Computed values

Formula, Space group, System, Theory, Remark, Result
Zr3S2Se4, -, "V_Zr× defect (next to 4 S and 2 Se) in a sheet, 27-atom supercell, elemental reference states", MACE-MPA-0 (machine-learned potential), -, formation energy 6.8 eV
TaIrCoAl, R3m, -, r2SCAN meta-GGA, -, largest local magnetic moment (spin contribution) 1.636 μ_B
trigonal hafnium niobium tin sulfide (HfNbSn2S8), "P3m1, No. 156", "Br_S defect (site 7 of 8), substitution level 1/24", optB88-vdW, doubtful: it includes the strain energy of another functional's geometry, ΔE_sub -0.1 eV
orthorhombic B5P2AsSb2, "Imm2, No. 44", -, HISS, -, theoretical lowest direct bandgap 1.435 eV; hole conductivity effective mass (directional harmonic mean) 0.237 m0
monoclinic Cd3HgSeTe3, "Cm, No. 8", "(010) surface plane, t_film = 9.1 Å", DFT (PBEsol), -, surface energy σ 0.2 J/m²
tetragonal calcium lanthanum cobalt phosphide (CaLaCo4P4), "P4/mmm, No. 123", -, vdW-DF-C09, -, magnetic moment 0.2 μ_B/atom
tetragonal InAlPAs, "P-4m2, No. 115", "Al_As× defect, 32-atom simulation cell", HSE06 hybrid DFT, -, theoretical energy separation between the highest filled and lowest empty states 0.000 eV
chalcopyrite silver thiogallate, -, "Ru_Ga defect, substitution level 1/10", DFT-LDA, doubtful: it includes the strain energy of another functional's geometry, ΔE_sub 3.0 eV
orthorhombic TiTa2Mo intermetallic, "Immm, No. 71", "W_Ta defect, substitution level 1/18", SOGGA11, doubtful: it includes the strain energy of another functional's geometry, ΔE_sub -0.1 eV
monoclinic La2Ga2Te2SeS, "Pm, No. 6", -, r2SCAN meta-GGA, -, compression modulus 49 GPa
monoclinic cesium rubidium indium bromide (CsRbIn2Br4), "C2, No. 5", -, r2SCAN meta-GGA, -, enthalpy of formation -1.5 eV/atom
monoclinic chromium manganese oxide (Cr3MnO8), "Cm, No. 8", -, HSE06 hybrid DFT, -, theoretical band-gap energy 0.7 eV
trigonal Y3ScC2Se2, "P3m1, No. 156", "(11-20) surface plane, t_film = 7.3 Å", HISS, -, theoretical band-gap energy 2.0 eV
orthorhombic uranium molybdenum carbide (UMoC2), "Pnma, No. 62", "(001) surface plane, t_film = 5.5 Å", LDA+SOC, -, E_vac − EF 5.0 eV
scandium aluminum germanide (ScAlGe), -, "(100) film, thickness: approx. 8 Å, indexing: ordered cell", WC, -, E_vac − EF 3.3 eV
monoclinic Mn3Fe4 intermetallic, "C2/m, No. 12", "(100) surface plane, t_film = 8.0 Å", HISS, -, density of states within about 0.2 eV of the Fermi energy 0.285 states/eV per atom; spin polarization ratio near the Fermi energy -34.78 %; largest local magnetic moment (spin contribution) 3.995 μ_B
tetragonal lanthanum antimonide (La2Sb), "P4/nmm, No. 129", "V_Sb× defect, 24-atom simulation cell", r2SCAN meta-GGA, -, "avg. 1NN radial relaxation around the defect (+ outward, − inward) 0.022 Å; maximum displacement of a host atom from its unrelaxed position 0.077 Å"
YInSnBr6, P312, "(11-20) surface, 11.1 Å film", DFT (PBEsol), -, surface energy σ 0.2 J/m²
Mn2Pt5Zn, Pbam, "(100) surface, 10.9 Å film", MACE-MPA-0 (machine-learned potential), -, surface energy σ 1.9 J/m²
Sr2PtIn6, P-3m1, -, HSE06 hybrid DFT, doubtful: it includes the strain energy of another functional's geometry, enthalpy of formation -0.5 eV/atom
trigonal PbPoMnO6, "P312, No. 149", "Pb_i× defect, 27-atom supercell, elemental reference states", r2SCAN meta-GGA, -, formation energy -0.4 eV
trigonal strontium tantalum gallium oxide (Sr3TaGa2O9), "P-3m1, No. 164", -, r2SCAN meta-GGA, -, density of states within about 0.4 eV of the Fermi energy 0.440 states/eV per atom
monoclinic CdAt3, "C2, No. 5", "Te_At defect (site 1 of 4), substitution level 1/24", r2SCAN meta-GGA, -, ΔE_sub 1.6 eV
cubic barium tungsten oxide (BaW4O12), "Im-3m, No. 229", "Mo_W defect, substitution level 1/8", rev-vdW-DF2, -, density of states within about 0.4 eV of the Fermi energy 0.172 states/eV per atom